PBEsol with a finer k-mesh on r²SCAN+rVV10 geometries predicts that a tetragonal P4mm BaTiO3(001) ferroelectric capacitor with Fe(001) electrodes under short-circuit boundary conditions (17 cation layers, TiO2-terminated, bcc Fe strained to match the film, abrupt interfaces, single domain) (remark: the same calculation in r2SCAN+rVV10 missed its lab check; carriers spilled into the film in r2SCAN+rVV10, so barriers and fields reflect a pinned band edge, not the interface; includes any change in the interface's bonding) has an electron barrier with polarization pointing away from the electrode minus that with it pointing toward the electrode of 0.23 eV.
DD-RSH-CAM gives the P_i defect in tetragonal hafnium oxide (remark: this charge state isn't settled) a nearest-neighbour P–O distance, charge state +5 of 1.64 angstrom, a nearest-neighbour P–O distance, charge state -1 of 1.67 angstrom and a nearest-neighbour P–O distance, charge state -2 of 1.68 angstrom.
GGA-PBEsol gives the band of the O-H stretch of OH bonded to two Al (the higher in wavenumber of 2 such; 3 modes per cell) at the reacting site after the step O-H* + O-HfCl3* → (O)2HfCl2* + HCl (earlier: HfCl4 binds at O-H and loses Cl as HCl) on hydroxylated α-Al2O3(0001) (15.3 bridging OH/nm²) (in-plane cell area of 1.4 nm²) (remark: the product may have lower forms) a d_avg of the bonds involved in the stretching mode of 0.970 angstrom.
B3LYP-D4/C-PCM gives the first intermediate in the aqueous cleavage of the Si-N bond of Si(NH2)F2-N(SiH3)2 (a cluster model of silicon nitride) by water (3 further explicit waters, in pure water, associative path; at this point: adduct) a silicon–nitrogen separation along the bond to the leaving group of 1.741 angstrom, a d(Si–O) of the new bond of 1.915 angstrom and an angle between the newly bound group and the leaving group at the reaction center of 89 °.
r²SCAN with HSE06 band edges predicts that the S_O defect in HZO (HfZrO4) (P-1) (ordered alloy, 2i site coordinated by 1 Hf, 2 Zr and 1 O, mean distance 2.20 Å) (remark: such peaks were too low in GaN) has a luminescence band maximum for radiative capture of an electron by the defect with charge +2 of 0.97 eV.
transition-state theory on rev-vdW-DF2//r²SCAN+rVV10 predicts that the reaction MoOF4 → MoOF3* + F* at a full inhibitor layer of bis(dimethylamino)dimethylsilane (bound by SiMe2(NMe2)2 + H* → SiC4H12N* + C2H7N; 2.1 per nm²), less one molecule per cell, on OH-terminated amorphous SiO2 (4.1 OH nm⁻²) (1.45 nm² supercell, gas pressure 10 Pa) (remark: not checked against measurements; one patch of a glass that a learned potential made; the product can fall back, so it assumes a further step that takes 1 s; the reference layer relaxed to a lower form; the slab has a lower form; with estimated vibrations) has a log10 of net reaction events per site per second at 250 °C, disregarding competing reactions of -12.6, a log10 of net reaction events per site per second at 400 °C, disregarding competing reactions of -10.0 and a log10 of net reaction events per site per second at 550 °C, disregarding competing reactions of -9.9.
transition-state theory on rev-vdW-DF2//r²SCAN+rVV10 gives the reaction AlMe3 → AlMe2* + Me* (AlMe3 = trimethylaluminium) at a full inhibitor layer of butanethiol (bound by BuSH → C4H9* + S* + ½ H2; 2.7 per nm²) on bare W(110) slab (1.48 nm² supercell, gas pressure 10 Pa) (remark: not checked against measurements; from a constrained structure, not a true saddle; the inhibitors move aside, over an unknown barrier; the product can fall back, so it assumes a further step that takes 1 s; the top may be a constrained point on the way into the layer; with estimated vibrations) a log10 of net reaction events per site per second at 150 °C, disregarding competing reactions of -5.0, a log10 of net reaction events per site per second at 250 °C, disregarding competing reactions of -6.9 and a log10 of net reaction events per site per second at 350 °C, disregarding competing reactions of -8.2.
B3LYP-D4/C-PCM gives the aqueous cleavage of the Si-O bond of Si(OH)3-OSi(OH)3 (a cluster model of SiO2) by HF (3 further explicit waters, etchant at 1 mol/L, associative path) (remark: this method missed its lab check) a free energy rise between the two structures that determine the ωB97M-V barrier (25 °C) of 49.3 kJ/mol.
r²SCAN-D4/SMD//B3LYP-D4 with no outer waters gives the aqueous conversion of [MoO3F(H2O)]⁻ (distorted trigonal bipyramidal, singlet) to [MoO2F(OH)2]⁻ (square pyramidal, singlet) (reaction balanced with liquid water) (remark: not checked against measurements) a standard-state Gibbs free energy change (25 °C) of 5.7 kJ/mol.
PBE0-D3(BJ) on r²SCAN+rVV10 geometries gives the reaction Hf-O + H2 → Hf-H + H-O of one molecule with one Hf-O bond in amorphous HfSiO4 (at one 1.94 Å bond picked for a low transition state and for a low product, with the attacked Hf bonded to 7 O, and the leaving O to 2 Hf at an angle of 122° to the bond) (remark: barely checked against measurements; a learned potential made the glass; other bonds change too; probably about 0.2 eV too low, to judge by coupled cluster on molecules; the search is unsure in glasses with a metal; the attacked bond doesn't fully break) a transition-state energy relative to the gas-phase molecule and pristine glass of 0.98 eV and an activation energy Ea from the lowest-energy pre-reaction state at the bond of 0.63 eV.
CCSD(T)//ωB97X-D3(BJ) predicts that gaseous (CH2SiH2)3 (name: 1,3,5-trisilacyclohexane) has an IE_v of 10.35 eV and an adiabatic ionization energy of 9.48 eV.
GGA-PBEsol predicts that the band of the As-S stretch of S bonded to As and two Ga (mixed with the symmetric Ga-S stretch of S bonded to As and two Ga; one mode per cell) on GaAs(100)-(2×2), ending in As-S pairs (in-plane cell area of 1.3 nm²) (remark: not checked against measurements) has an integrated IR absorption intensity per cell, polarised along the surface normal of 0.5 km/mol.